Formula; Symmetry; System; Functional; Remark; Result
δ-AuSn; P63/mmc; -; RPBE; not checked against measurements; "areal ballistic conductance for transport normal to the (0001) plane 0.642 ×10¹⁵ S/m²; areal ballistic conductance for transport normal to the (101̄0) plane 0.677 ×10¹⁵ S/m²; areal ballistic conductance for transport normal to the (112̄0) plane 0.691 ×10¹⁵ S/m²; areal ballistic conductance for transport normal to the (101̄1) plane 0.647 ×10¹⁵ S/m²; orientation-averaged ballistic conductance per unit area 0.651 ×10¹⁵ S/m²"
half-Heusler MgAuSn; #216; -; LAK; not checked against measurements; "areal ballistic conductance for transport normal to the (001) plane 0.632 ×10¹⁵ S/m²; areal ballistic conductance for transport normal to the (110) plane 0.616 ×10¹⁵ S/m²; areal ballistic conductance for transport normal to the (111) plane 0.640 ×10¹⁵ S/m²; orientation-averaged ballistic conductance per unit area 0.630 ×10¹⁵ S/m²"
hexagonal Ca-Hg-Pb compound CaHgPb; #194; r2SCAN-optimized geometry; LAK; -; "areal ballistic conductance for transport normal to the (0001) plane 0.249 ×10¹⁵ S/m²; areal ballistic conductance for transport normal to the (101̄0) plane 0.336 ×10¹⁵ S/m²; areal ballistic conductance for transport normal to the (112̄0) plane 0.343 ×10¹⁵ S/m²; areal ballistic conductance for transport normal to the (101̄1) plane 0.353 ×10¹⁵ S/m²"
TaCr2; P63/mmc; r2SCAN structure; LAK; -; "areal ballistic conductance for transport normal to the (0001) plane 0.659 ×10¹⁵ S/m²; areal ballistic conductance for transport normal to the (101̄0) plane 0.507 ×10¹⁵ S/m²; areal ballistic conductance for transport normal to the (112̄0) plane 0.524 ×10¹⁵ S/m²; areal ballistic conductance for transport normal to the (101̄1) plane 0.543 ×10¹⁵ S/m²"
AlB2-type CaGa2; P6/mmm; r2SCAN structure; r²SCAN; the lattice has imaginary phonons at 295 K in one or more functionals; "areal ballistic conductance for transport normal to the (0001) plane 0.460 ×10¹⁵ S/m²; areal ballistic conductance for transport normal to the (101̄0) plane 0.454 ×10¹⁵ S/m²; areal ballistic conductance for transport normal to the (112̄0) plane 0.457 ×10¹⁵ S/m²; areal ballistic conductance for transport normal to the (101̄1) plane 0.459 ×10¹⁵ S/m²"
orthorhombic Mo-Pt compound MoPt₂; #71; r²SCAN geometry, a < b < c setting; r2SCAN with spin–orbit coupling; the lattice has imaginary phonons at 295 K in one or more functionals; "areal ballistic conductance for transport normal to the (001) plane 0.537 ×10¹⁵ S/m²; areal ballistic conductance for transport normal to the (100) plane 1.18 ×10¹⁵ S/m²; areal ballistic conductance for transport normal to the (010) plane 0.715 ×10¹⁵ S/m²; areal ballistic conductance for transport normal to the (110) plane 1.04 ×10¹⁵ S/m²; areal ballistic conductance for transport normal to the (101) plane 1.14 ×10¹⁵ S/m²; areal ballistic conductance for transport normal to the (011) plane 0.683 ×10¹⁵ S/m²"
hexagonal Ta₂V₃Si (tantalum vanadium silicide); #194; r2SCAN-optimized geometry; LAK; -; "areal ballistic conductance for transport normal to the (0001) plane 0.687 ×10¹⁵ S/m²; areal ballistic conductance for transport normal to the (101̄0) plane 0.501 ×10¹⁵ S/m²; areal ballistic conductance for transport normal to the (112̄0) plane 0.511 ×10¹⁵ S/m²; areal ballistic conductance for transport normal to the (101̄1) plane 0.568 ×10¹⁵ S/m²"
Heusler Ni₂ZrGa; -; r2SCAN-optimized geometry; HSE; the lattice has imaginary phonons at 295 K in one or more functionals; "areal ballistic conductance for transport normal to the (001) plane 0.638 ×10¹⁵ S/m²; areal ballistic conductance for transport normal to the (110) plane 0.686 ×10¹⁵ S/m²; areal ballistic conductance for transport normal to the (111) plane 0.724 ×10¹⁵ S/m²"
full-Heusler LiIrGa₂; -; r2SCAN-optimized geometry; r²SCAN; -; "areal ballistic conductance for transport normal to the (001) plane 0.915 ×10¹⁵ S/m²; areal ballistic conductance for transport normal to the (110) plane 0.895 ×10¹⁵ S/m²; areal ballistic conductance for transport normal to the (111) plane 0.902 ×10¹⁵ S/m²"
orthorhombic La-Ni-Al compound LaNi₂Al₃; #63; r²SCAN geometry, cell setting with c < b < a; r2SCAN with spin–orbit coupling; -; areal ballistic conductance for transport normal to the (111) plane 0.358 ×10¹⁵ S/m²
orthorhombic Ni-Al compound Ni₅Al₃; #65; r2SCAN-relaxed structure, c < a < b; GGA-PBEsol; -; "areal ballistic conductance for transport normal to the (001) plane 0.664 ×10¹⁵ S/m²; areal ballistic conductance for transport normal to the (100) plane 0.652 ×10¹⁵ S/m²; areal ballistic conductance for transport normal to the (010) plane 0.472 ×10¹⁵ S/m²; areal ballistic conductance for transport normal to the (110) plane 0.584 ×10¹⁵ S/m²; areal ballistic conductance for transport normal to the (101) plane 0.649 ×10¹⁵ S/m²; areal ballistic conductance for transport normal to the (011) plane 0.636 ×10¹⁵ S/m²"
CuAuSn; I4/mmm; r2SCAN structure; r²SCAN; -; "areal ballistic conductance for transport normal to the (001) plane 0.525 ×10¹⁵ S/m²; areal ballistic conductance for transport normal to the (100) plane 0.756 ×10¹⁵ S/m²; areal ballistic conductance for transport normal to the (110) plane 0.726 ×10¹⁵ S/m²; areal ballistic conductance for transport normal to the (101) plane 0.756 ×10¹⁵ S/m²; areal ballistic conductance for transport normal to the (111) plane 0.728 ×10¹⁵ S/m²"